First-principles data

HISS gives S on Si's site near the interface of SiO2 on Si0.75Ge0.25(001) strained to Si (3.9 Å into the Si0.75Ge0.25 from interface 1) (remark: one site in one model; the same calculation in HSE06 missed its lab check) a (+2/+1) charge transition level above the VBM of Si0.75Ge0.25 of 0.07 eV and a (+1/0) charge transition level above the VBM of Si0.75Ge0.25 of 0.80 eV.